Calculated properties

Task: estimate the TPSS result for ceria (CeO2) [Fm-3m] (remark: doubtful: it includes the strain energy of another functional's geometry).
Answer: E_form -3.51 eV atom⁻¹
In the lab, it shows a formation enthalpy of -1088.7 kJ/mol (cerianite, 298.15 K).

Task: estimate the PBE result for trilithium bismuthide [P6_3/mmc] (remark: doubtful: it includes the strain energy of another functional's geometry).
Answer: E_form -0.53 eV atom⁻¹
Experimentally, Li3Bi (Fm-3m) has a formation enthalpy of -232.3 kJ/mol.

Task: estimate the PBEsol result for cobalt distannide [I4/mcm].
Answer: E_form -0.14 eV atom⁻¹

Q: What does PBE+D3(BJ) give for a sheet of beta-triniobium octabromide (1 layer thick)?
A: The E_form is -1.07 eV atom⁻¹.

Task: estimate the PET-MAD-S 1.6 (machine-learned potential) result for HfTiC2 [R-3m].
Answer: E_form -1.07 eV atom⁻¹

Q: What does MACE-MPA-0 (machine-learned potential) give for KZnBi [P4/nmm]?
A: The E_form is -0.28 eV atom⁻¹.

Q: What does PBEsol give for a sheet of In5GaTe4Se2?
A: The E_form is -0.33 eV atom⁻¹.

Task: estimate the r²SCAN+D3(BJ) result for ordered W0.5Mo0.5S0.5Se1.5 [Cm].
Answer: E_form -0.77 eV atom⁻¹

Q: What does PBEsol give for ordered GeS0.5Te0.5 [Cm]?
A: The E_form is -0.18 eV atom⁻¹.

Q: What does LDA give for CdCl2 [P-4m2]?
A: The E_form is -1.21 eV atom⁻¹.
Experiment gives CdCl2 (R-3m) a formation enthalpy of -389 kJ/mol (298 K).

Q: What does LDA give for CuPt-ordered In0.5Ga0.5Sb [R3m]?
A: The E_form is -0.10 eV atom⁻¹.

Q: What does SevenNet-0 (machine-learned potential) give for MgZn2Cd2O5 [Cm]?
A: The E_form is -1.52 eV atom⁻¹.

Q: What does revPBE give for Cs4TeSe5 [Cm] (remark: doubtful: it includes the strain energy of another functional's geometry)?
A: The E_form is -0.81 eV atom⁻¹.

Q: What does PBE+D3(BJ) give for KNaBaSnO4 [P-1] (remark: doubtful: it includes the strain energy of another functional's geometry)?
A: The E_form is -1.87 eV atom⁻¹.

Q: What does SevenNet-l3i5 (machine-learned potential) give for LaLuAl2O6 [I-42m]?
A: The E_form is -3.28 eV atom⁻¹.

Q: What does LDA give for NbWO4 [Cm] (remark: doubtful: it includes the strain energy of another functional's geometry)?
A: The E_form is -2.50 eV atom⁻¹.